Calculations on a Zn atom (bonded to 4 O at 1.95 to 2.12 Å) in amorphous Ga-Zn oxide (Ga:Zn = 1:2) (defect-free, quenched sample 4) with LAK on r2SCAN geometries (remark: such values missed their lab check; a learned potential made the glass) yield a quadrupole coupling C_Q of ⁶⁷Zn of 30.9 MHz. Calculations on a Zn atom (neighbours O at 1.85, 1.88 and 1.89 Å; nearest metal Zn at 2.88 Å; 2.35 Å from the defect) at an O vacancy (charge +2; the missing O was bonded to 1 In and 2 Zn; nearest metals In at 2.1 Å, Zn at 2.3 Å, Zn at 2.4 Å, Zn at 3.1 Å and Zn at 3.1 Å) in non-crystalline In-Zn oxide of metal composition In:Zn = 1:5 with LAK on r2SCAN geometries (remark: such values missed their lab check; a learned potential made the glass) yield a quadrupole coupling C_Q of ⁶⁷Zn of 59.5 MHz and a field-gradient asymmetry η of 0.17. With LAK on r2SCAN geometries, we obtain for a Zn atom (bonded to 4 O; to 5 O without the defect; 2.49 Å from the defect) at interstitial H (charge +1; as a hydroxyl; nearest metals Zn at 2.3 Å, Zn at 2.5 Å, Zn at 2.5 Å, In at 2.6 Å and Zn at 2.7 Å) in non-crystalline In-Zn oxide of metal composition In:Zn = 1:2 (remark: such values missed their lab check; a learned potential made the glass) a quadrupole coupling C_Q of ⁶⁷Zn of 23.0 MHz. Calculations on a Zn atom (bonded to 4 O; 2.50 Å from the defect) at an O vacancy holding two H (charge +2; as one H on metal and a hydroxyl; the missing O was bonded to 4 Zn; nearest metals Zn at 1.9 Å, Zn at 1.9 Å, Zn at 2.3 Å, Zn at 2.9 Å and Zn at 3.1 Å) in non-crystalline Ga-Zn oxide of metal composition Ga:Zn = 1:5 with LAK on r2SCAN geometries (remark: such values missed their lab check; a learned potential made the glass; the sign means little, as η is near 1) yield a quadrupole coupling C_Q of ⁶⁷Zn of 22.7 MHz.